{"compound": "the gas-phase ion-pair formation e⁻ + Cr(C6H6)(CO)3 → Cr(C6H6)(CO)2⁻ + CO⁺ + e⁻", "method": "B2GP-PLYP-D3(BJ)//ωB97X-D3(BJ)", "remark": "not checked against measurements; the double hybrid and the other functionals disagree; spin-contaminated", "thermochemical threshold at 0 K [eV]": 16.64}
{"compound": "gas-phase dissociative ionization e⁻ + SbMe2Ph → SbMe2⁺ + Ph + 2 e⁻", "method": "r2SCAN-D4//ωB97X-D3(BJ)", "remark": "not checked against measurements", "thermochemical threshold at 0 K [eV]": 10.31}
{"compound": "gas-phase ion-pair formation e⁻ + MgCp(tBu) → MgCp⁻ + tBu⁺ + e⁻", "method": "ωB97M-V//ωB97X-D3(BJ)", "remark": "not checked against measurements", "thermochemical threshold at 0 K [eV]": 7.76}
{"compound": "the gas-phase dissociative ionization e⁻ + MoCl5(OSiMe3) → MoCl4(OSiMe3) + Cl⁺ + 2 e⁻", "method": "ωB97M-V//ωB97X-D3(BJ)", "remark": "not checked against measurements; far from the other functionals", "thermochemical threshold at 0 K [eV]": 13.95}
{"compound": "the gas-phase dissociative electron attachment e⁻ + LaCl2(OEt) → LaCl2 + OEt⁻", "method": "CCSD(T)//ωB97X-D3(BJ)", "remark": "not checked against measurements", "thermochemical threshold at 0 K [eV]": 3.43}
{"compound": "gas-phase dissociative ionization e⁻ + Co(CO)2(NO)(SMe2) → Co(CO)2(SMe2)⁺ + NO + 2 e⁻", "method": "B2GP-PLYP-D3(BJ)//ωB97X-D3(BJ)", "remark": "not checked against measurements", "thermochemical threshold at 0 K [eV]": 7.76}
{"compound": "gas-phase dissociative electron attachment e⁻ + Te(OH)(OtBu) → Te(OH)⁻ + OtBu", "method": "CCSD(T)//ωB97X-D3(BJ)", "remark": "not checked against measurements", "thermochemical threshold at 0 K [eV]": 0.76}
{"compound": "gas-phase DEA reaction ReO₂F₃ + e⁻ → ReOF₃⁻ + O", "method": "CCSD(T)//ωB97X-D3(BJ)", "remark": "not checked against measurements; some of this molecule's thresholds have a large triples correction", "thermochemical threshold at 0 K [eV]": 2.68}
{"compound": "gas-phase ion-pair formation e⁻ + Co(acac)(C2H4) → Co(C2H4)⁺ + acac⁻ + e⁻", "system": "acac: acetylacetonato", "method": "ωB97M-V//ωB97X-D3(BJ)", "remark": "not checked against measurements", "thermochemical threshold at 0 K [eV]": 7.96}
{"compound": "gas-phase dissociative ionization e⁻ + TeMePh → TePh⁺ + CH3 + 2 e⁻", "method": "CCSD(T)//ωB97X-D3(BJ)", "remark": "not checked against measurements", "thermochemical threshold at 0 K [eV]": 10.13}
{"compound": "the gas-phase dissociative ionization e⁻ + As(NMe2)3 → As(NMe2)2 + NMe2⁺ (rearranged) + 2 e⁻", "method": "PBE0-D3(BJ)//ωB97X-D3(BJ)", "remark": "not checked against measurements", "thermochemical threshold at 0 K [eV]": 8.19}
{"compound": "gas-phase dissociative electron attachment e⁻ + InMe2(nBu) → InMe2⁻ + nBu", "method": "CCSD(T)//ωB97X-D3(BJ)", "remark": "not checked against measurements", "thermochemical threshold at 0 K [eV]": 1.28}
{"compound": "capture of a free electron by vapor-phase SbCl₂(NiPr₂) with dissociation to SbCl₂⁻ + NiPr₂", "method": "PBE0-D3(BJ)//ωB97X-D3(BJ)", "remark": "not checked against measurements; a ground state's spin is unsure", "thermochemical threshold at 0 K [eV]": 0.52}
{"compound": "gas-phase dissociative ionization e⁻ + Pt(CO)3(CNMe) → Pt(CO)3⁺ + CNMe + 2 e⁻", "system": "CNMe: methyl isocyanide", "method": "ωB97M-V//ωB97X-D3(BJ)", "remark": "not checked against measurements; far from the other functionals", "thermochemical threshold at 0 K [eV]": 9.18}
{"compound": "gas-phase dissociative electron attachment e⁻ + Zr(SiH3)(NMe2)3 → Zr(SiH3)(NMe2)2 + NMe2⁻", "method": "r2SCAN-D4//ωB97X-D3(BJ)", "remark": "not checked against measurements", "thermochemical threshold at 0 K [eV]": 3.38}
{"compound": "the gas-phase dissociative electron attachment e⁻ + GeMe3(NSi2H6) → GeMe3 + NSi2H6⁻", "method": "CCSD(T)//ωB97X-D3(BJ)", "remark": "not checked against measurements", "thermochemical threshold at 0 K [eV]": 1.28}